DFT results

## Rb2SeCl6 [Fm-3m], substitutional S on the Se site, 1/4 substitution
PET-OMat-S (machine-learned potential) results
substitution energy: 1.2 eV

## Ag3Rb2FrAs2 [R-3m], substitutional Se on the As site, 1/8 substitution
DFT (PBEsol) results
remark: doubtful
substitution energy: -0.3 eV

## Ti5HfN5 [C2/m], substitutional W on the Hf site, 1/4 substitution
r²SCAN+SOC results
remark: doubtful: it includes the strain energy of another functional's geometry
substitution energy: 3.5 eV

## InNi4Zr [F-43m], substitutional Co on the Ni site, 1/16 substitution
hybrid DFT (HSE06) results
remark: doubtful: it includes the strain energy of another functional's geometry
substitution energy: 0.9 eV

## WAl12 [Im-3], Sr substituting for W, 1 in 4
hybrid DFT (HSE06) results
substitution energy: 4.8 eV

## CaScSn6 [P4/mmm], Ta substituting for Sc, 1 in 4
DFT (PBEsol) results
substitution energy: 2.8 eV

## Ga7Te10 [R32], Li substituting for Te (site 3 of 5), 1 in 20
optB88-vdW results
remark: doubtful: it includes the strain energy of another functional's geometry
substitution energy: -0.1 eV

## Ti3CAsN [P-3m1], substitutional S on the N site, 1/8 substitution
MACE-MPA-0 (machine-learned potential) results
substitution energy: 1.9 eV

## Ba3Ru2NiO9 [P-3m1], Co substituting for Ru, 1 in 4
hybrid DFT (HSE06) results
remark: not the ground state
substitution energy: 2.5 eV

## SnSi2Ge3 [P-4m2], substitutional C on the Ge site (site 2 of 4), 1/12 substitution
TM results
remark: doubtful: it includes the strain energy of another functional's geometry
substitution energy: 1.6 eV

## Cu2Ag7 [P-3m1], substitutional Pb on the Ag site (site 2 of 4), 1/28 substitution
hybrid DFT (HSE06) results
remark: doubtful: it includes the strain energy of another functional's geometry
substitution energy: 0.3 eV

## Nb3Si2 [P4/mbm], substitutional Cr on the Nb site (6-fold site), 1/18 substitution
DFT (r2SCAN) results
substitution energy: 1.5 eV

## geikielite (TiMgO3) [R-3], substitutional Ir on the Ti site, 1/8 substitution
DFT (PBEsol) results
substitution energy: 8.3 eV

## Zn6CdMgS8 [P-42m], substitutional Hg on the Zn site (site 1 of 3), 1/12 substitution
DFT (LDA) results
remark: doubtful: it includes the strain energy of another functional's geometry
substitution energy: 1.3 eV

## TaLaBa2O6 [R-3], substitutional N on the O site, 1/18 substitution
SevenNet-l3i5 (machine-learned potential) results
substitution energy: 5.0 eV

## V2AlC MAX phase [P63/mmc], Hf substituting for V, 1 in 16
DFT (r2SCAN) results
substitution energy: 0.3 eV

## Al5PSb4 [Cm], substitutional As on the P site, 1/5 substitution
hybrid DFT (HSE06) results
remark: doubtful: it includes the strain energy of another functional's geometry
substitution energy: 0.0 eV

## Al2CuO4 spinel, substitutional Sc on the Cu site, 1/4 substitution
MACE-MPA-0 (machine-learned potential) results
substitution energy: -7.2 eV

## CoRuV6 [Pm-3], substitutional Ni on the Co site, 1/4 substitution
DFT (r2SCAN) results
substitution energy: -0.1 eV

## CrPd3Au2 [P2/m], Pt substituting for Pd (next to 6 Au, 2 Cr and 4 Pd), 1 in 12
PET-OMat-S (machine-learned potential) results
substitution energy: 0.1 eV

## PtLaMg [P4/nmm], substitutional Au on the Pt site, 1/8 substitution
SCAN results
remark: doubtful: it includes the strain energy of another functional's geometry
substitution energy: 0.7 eV

## AgBa2O6I [R-3], substitutional Br on the I site, 1/4 substitution
BLYP results
substitution energy: 2.6 eV

## monoclinic Ga2O3, substitutional Ca on the Ga site (4-fold site), 1/12 substitution
MS1 results
remark: doubtful: it includes the strain energy of another functional's geometry
substitution energy: 1.1 eV

## CoAsTe [P213], S substituting for As, 1 in 16
hybrid DFT (HSE06) results
remark: doubtful: it includes the strain energy of another functional's geometry
substitution energy: 0.4 eV

## AlZr4N3 [P6_3/mmc], substitutional S on the N site (site 1 of 2), 1/18 substitution
optPBE-vdW results
remark: doubtful: it includes the strain energy of another functional's geometry
substitution energy: 2.1 eV

## Cd2SSe [Pmm2], substitutional Bi on the S site (site 2 of 2), 1/6 substitution
DFT (PBEsol) results
substitution energy: 2.7 eV

## Mo2W3NbC3 [P3m1], substitutional Ti on the Nb site, 1/4 substitution
r²SCAN+rVV10 results
substitution energy: -0.7 eV

## Ni2ZrSi2 [I4/mmm], substitutional Zn on the Si site, 1/10 substitution
r²SCAN+rVV10+SOC results
substitution energy: 1.7 eV

## Sc5SiTe5 [P-1], substitutional Se on the Te site (site 3 of 3), 1/15 substitution
r²SCAN+SOC results
remark: doubtful: it includes the strain energy of another functional's geometry
substitution energy: -0.8 eV

## Zr3CrAl2C2 [P3m1], Fe substituting for Cr, 1 in 4
PET-OMat-S (machine-learned potential) results
substitution energy: 0.3 eV

## AlMgB4 [P6/mmm], substitutional In on the Mg site, 1/4 substitution
hybrid DFT (HSE06) results
remark: doubtful: it includes the strain energy of another functional's geometry
substitution energy: 2.5 eV

## Co2Al2Si [P-3m1], In substituting for Al, 1 in 12
DFT (PBEsol) results
substitution energy: 1.2 eV